First-principles data

r2SCAN+rVV10 gives Pr3TiSb5 in P63/mcm a volume-normalized absorption cross section of a small nanosphere in water (400–700 nm) of 13 μm²/μm³ and a volume-normalized absorption cross section of a small nanosphere in water (700–1350 nm) of 4.5 μm²/μm³.
DFT (r2SCAN) gives W₄Mo₃ in C2/m a volume-normalized absorption cross section of a small nanosphere in water (400–700 nm) of 9.6 μm²/μm³ and a volume-normalized absorption cross section of a small nanosphere in water (700–1350 nm) of 5.1 μm²/μm³.
DFT (r2SCAN) predicts that BaSr₂CaPt in P4/mmm has a volume-normalized absorption cross section of a small nanosphere in water (400–700 nm) of 38 μm²/μm³ and a volume-normalized absorption cross section of a small nanosphere in water (700–1350 nm) of 9.5 μm²/μm³.
DFT (r2SCAN) predicts that Fe₃InGe₂ in P6/mmm has a volume-normalized absorption cross section of a small nanosphere in water (400–700 nm) of 14 μm²/μm³ and a volume-normalized absorption cross section of a small nanosphere in water (700–1350 nm) of 4.2 μm²/μm³.
DFT (r2SCAN) gives RhAu₂In₂Bi₂ in C2/m a volume-normalized absorption cross section of a small nanosphere in water (400–700 nm) of 13 μm²/μm³ and a volume-normalized absorption cross section of a small nanosphere in water (700–1350 nm) of 3.7 μm²/μm³.
DFT (r2SCAN) predicts that ErZrSb in I4/mmm has a volume-normalized absorption cross section of a small nanosphere in water (400–700 nm) of 16 μm²/μm³ and a volume-normalized absorption cross section of a small nanosphere in water (700–1350 nm) of 8.0 μm²/μm³.
DFT (r2SCAN) gives NiAsP in P21/c a volume-normalized absorption cross section of a small nanosphere in water (400–700 nm) of 8.3 μm²/μm³ and a volume-normalized absorption cross section of a small nanosphere in water (700–1350 nm) of 2.6 μm²/μm³.
DFT (r2SCAN) predicts that Zr₂TiInC in P4/mmm has a volume-normalized absorption cross section of a small nanosphere in water (400–700 nm) of 9.8 μm²/μm³ and a volume-normalized absorption cross section of a small nanosphere in water (700–1350 nm) of 4.7 μm²/μm³.
DFT (r2SCAN) predicts that CuP2 in C2/c has a volume-normalized absorption cross section of a small nanosphere in water (400–700 nm) of 10 μm²/μm³ and a volume-normalized absorption cross section of a small nanosphere in water (700–1350 nm) of 8.2 μm²/μm³.
DFT (r2SCAN) predicts that PdCuZn in P2₁/m has a volume-normalized absorption cross section of a small nanosphere in water (400–700 nm) of 24 μm²/μm³ and a volume-normalized absorption cross section of a small nanosphere in water (700–1350 nm) of 4.4 μm²/μm³.
DFT (r2SCAN) predicts that YGe2 in Cmmm has a volume-normalized absorption cross section of a small nanosphere in water (400–700 nm) of 15 μm²/μm³ and a volume-normalized absorption cross section of a small nanosphere in water (700–1350 nm) of 4.3 μm²/μm³.
DFT (r2SCAN) gives RuRhAl₂ in Fm3̄m a volume-normalized absorption cross section of a small nanosphere in water (400–700 nm) of 17 μm²/μm³ and a volume-normalized absorption cross section of a small nanosphere in water (700–1350 nm) of 12 μm²/μm³.
DFT (r2SCAN) gives Nb₅Pt₄Cu in P4/mmm a volume-normalized absorption cross section of a small nanosphere in water (400–700 nm) of 13 μm²/μm³ and a volume-normalized absorption cross section of a small nanosphere in water (700–1350 nm) of 4.1 μm²/μm³.
DFT (r2SCAN) gives Mg₃In₂ in R3̄m a volume-normalized absorption cross section of a small nanosphere in water (400–700 nm) of 6.1 μm²/μm³ and a volume-normalized absorption cross section of a small nanosphere in water (700–1350 nm) of 1.6 μm²/μm³.
DFT (r2SCAN) predicts that Y₃AuN in Pm3̄m has a volume-normalized absorption cross section of a small nanosphere in water (400–700 nm) of 18 μm²/μm³ and a volume-normalized absorption cross section of a small nanosphere in water (700–1350 nm) of 10 μm²/μm³.
DFT (r2SCAN) gives Rh₂Pt₄Sb in C2/m a volume-normalized absorption cross section of a small nanosphere in water (400–700 nm) of 13 μm²/μm³ and a volume-normalized absorption cross section of a small nanosphere in water (700–1350 nm) of 2.8 μm²/μm³.
DFT (r2SCAN) gives CaAg₃In₂ in Cmcm a volume-normalized absorption cross section of a small nanosphere in water (400–700 nm) of 19 μm²/μm³ and a volume-normalized absorption cross section of a small nanosphere in water (700–1350 nm) of 3.8 μm²/μm³.
DFT (r2SCAN) predicts that Sc₂CoNiGa₄ in Amm2 has a volume-normalized absorption cross section of a small nanosphere in water (400–700 nm) of 16 μm²/μm³ and a volume-normalized absorption cross section of a small nanosphere in water (700–1350 nm) of 5.6 μm²/μm³.
DFT (r2SCAN) predicts that La₂Ni₃Ga in Fmmm has a volume-normalized absorption cross section of a small nanosphere in water (400–700 nm) of 16 μm²/μm³ and a volume-normalized absorption cross section of a small nanosphere in water (700–1350 nm) of 4.6 μm²/μm³.
DFT (r2SCAN) predicts that Lu₂RuRh in Fm3̄m has a volume-normalized absorption cross section of a small nanosphere in water (400–700 nm) of 24 μm²/μm³ and a volume-normalized absorption cross section of a small nanosphere in water (700–1350 nm) of 6.4 μm²/μm³.
DFT (r2SCAN) gives Sc₃Hf₄ in P6₃/m a volume-normalized absorption cross section of a small nanosphere in water (400–700 nm) of 14 μm²/μm³ and a volume-normalized absorption cross section of a small nanosphere in water (700–1350 nm) of 5.6 μm²/μm³.
r2SCAN+rVV10 predicts that Sr₂GaSnP in P2₁/m has a volume-normalized absorption cross section of a small nanosphere in water (400–700 nm) of 14 μm²/μm³ and a volume-normalized absorption cross section of a small nanosphere in water (700–1350 nm) of 3.8 μm²/μm³.
DFT (r2SCAN) predicts that LaZrNbN₃ in P2₁/m has a volume-normalized absorption cross section of a small nanosphere in water (400–700 nm) of 13 μm²/μm³ and a volume-normalized absorption cross section of a small nanosphere in water (700–1350 nm) of 7.9 μm²/μm³.
DFT (r2SCAN) gives Mg₂RhPt₅ in Pbam a volume-normalized absorption cross section of a small nanosphere in water (400–700 nm) of 15 μm²/μm³ and a volume-normalized absorption cross section of a small nanosphere in water (700–1350 nm) of 3.2 μm²/μm³.